First-principles data

According to HSE06, Ge substituting for As (site 1 of 5) in InAl3As4 (P-4m2) (6.25% Ge) has a calculated width of the largest electronic gap close to EF of 1.374 eV and a calculated gap between the highest occupied and lowest unoccupied levels of 0.000 eV.

At the r2SCAN level, a neutral vanadium vacancy (Vac_V) (site 1 of 2) in tantalum niobium vanadium carbide TaNb3V2C3 (P3m1) (36-atom cell, from the pure elements) shows an E_form of 4.41 eV.

At the HSE06 level, a neutral selenium-on-beryllium antisite defect (Se_Be) (site 2 of 2) in Be3S2Se2Zn (Cmm2) (32-atom cell) shows a mean outward NN displacement Δr around the defect of 0.338 Å and a largest displacement magnitude among host-lattice atoms of 0.419 Å.

According to r2SCAN, a neutral P vacancy (site 3 of 7) in In4Ga2AlP7 (R3m) (42-atom cell, from the pure elements) (remark: doubtful) has an E_form of 2.73 eV.

At the r2SCAN level, the potassium rhodium telluride KRhTe2 (P-3m1) shows an atomic volume of 28.3 Å³ per atom.

According to vdW-DF2, the (110) surface of BrI2La (P2_1/m) (11.6 Å film) has an ionisation energy of 6.65 eV.

According to PBEsol, the (110) surface of Ti4Fe5Al (P4/mmm) (6.2 Å film) has a DOS near EF (about ±0.2 eV) of 1.121 states/eV per atom, a spin polarization near the Fermi level of -51.18 % and a largest on-site spin moment of 1.456 Bohr magnetons.

According to MACE-MPA-0 (machine-learned potential), C4Ge4PbSi6Sn (Amm2) (remark: doubtful: it relaxed to a cell whose proportions differ from the given one's by over 8%) has a shear sound speed (polycrystalline) of 2.109 km s⁻¹ and a θD from elastic constants of 275.0 K.

At the r2SCAN+D3(BJ)-ATM level, a neutral Br vacancy in VBr2I (Cmcm) (32-atom cell) shows a DOS near EF (about ±0.4 eV) of 0.398 states/eV per atom, a spin polarization near the Fermi level of 99.68 %, a cell spin magnetic moment of 17 Bohr magnetons and a largest on-site spin moment of 2.124 Bohr magnetons.

At the PET-MAD-S 1.6 (machine-learned potential) level, AsS5Y6 (C2/m) shows a θD from elastic constants of 349.5 K.

According to r2SCAN, the niobium vanadium oxide Nb3VO8 (C2/m) has a calculated band-gap energy of 0.00 eV.

According to WC, the (001) surface of Pt2Ni5Ga2 (C2/m) (11.0 Å film) has a calculated band-gap energy of 0.00 eV.